{"compound": "Mo2N", "space_group": "I41/amd", "system": "free-standing 0.93 nm diameter [100] nanowire, 24 atoms per repeat, as Mo16N8", "method": "DFT (r2SCAN)", "mean relative bond-length change Δd/d0 on relaxing the ideal bulk-truncated structure [%]": 0.4, "maximum internuclear distance across the wire [Å]": 8.6}
{"compound": "Al3Os2", "space_group": "I4/mmm", "system": "free-standing [110] NW (diameter 0.44 nm), 5 atoms per repeat, as Al3Os2", "method": "DFT (r2SCAN)", "remark": "partly reconstructed from the ideal cut; magnetic here, unlike the bulk, perhaps spuriously", "mean relative bond-length change Δd/d0 on relaxing the ideal bulk-truncated structure [%]": 4.3, "maximum internuclear distance across the wire [Å]": 3.5}
{"compound": "WC", "space_group": "P-6m2", "system": "free-standing 0.43 nm diameter [0001] nanowire, 4 atoms per repeat, as W2C2", "method": "DFT (r2SCAN)", "remark": "partly reconstructed from the ideal cut; magnetic here, unlike the bulk, perhaps spuriously", "mean relative bond-length change Δd/d0 on relaxing the ideal bulk-truncated structure [%]": -9.2, "maximum internuclear distance across the wire [Å]": 4.1}
{"compound": "Pt2Si", "space_group": "I4/mmm", "system": "free-standing 0.92 nm diameter [110] nanowire, 24 atoms per repeat, as Pt16Si8", "method": "DFT (r2SCAN)", "mean relative bond-length change Δd/d0 on relaxing the ideal bulk-truncated structure [%]": -1.2, "maximum internuclear distance across the wire [Å]": 8.2}
{"compound": "tantalum disilicide (TaSi2)", "space_group": "P6222", "system": "free-standing [2-1-10] NW (diameter 1.18 nm), 36 atoms per repeat, as Ta12Si24", "method": "DFT (r2SCAN)", "remark": "partly reconstructed from the ideal cut; magnetic here, unlike the bulk, perhaps spuriously", "mean relative bond-length change Δd/d0 on relaxing the ideal bulk-truncated structure [%]": -0.7, "maximum internuclear distance across the wire [Å]": 11.9}
{"compound": "hafnium(III) nitride (HfN)", "space_group": "Fm-3m", "system": "free-standing [110] NW (diameter 1.05 nm), 24 atoms per repeat, as Hf12N12", "method": "DFT (r2SCAN)", "remark": "magnetic here, unlike the bulk, perhaps spuriously", "mean relative bond-length change Δd/d0 on relaxing the ideal bulk-truncated structure [%]": -1.6, "maximum internuclear distance across the wire [Å]": 9.6}
{"compound": "AlSc", "space_group": "Pm-3m", "system": "free-standing [111] NW (diameter 0.58 nm), 8 atoms per repeat, as Al4Sc4", "method": "DFT (r2SCAN)", "remark": "partly reconstructed from the ideal cut; magnetic here, unlike the bulk, perhaps spuriously", "mean relative bond-length change Δd/d0 on relaxing the ideal bulk-truncated structure [%]": -2.1, "maximum internuclear distance across the wire [Å]": 4.0}